{"formula": "an O vacancy with added 2 H near the interface of amorphous La2O3 on amorphous SiO2", "case": "6.0 Å into the amorphous SiO2 from interface 1", "xc": "r2SCAN", "remark": "one site in one model; not checked against measurements", "dissociation energy into 2 separate interstitial H atoms 3.5 Å into amorphous SiO2 (positive if bound), Fermi level at midgap in amorphous La2O3 [eV]": 1.36, "E_bind (>0 if bound) with respect to 2 separate H_i at 3.5 Å inside a-SiO2, E_F at the a-La2O3 conduction-band minimum [eV]": 0.81}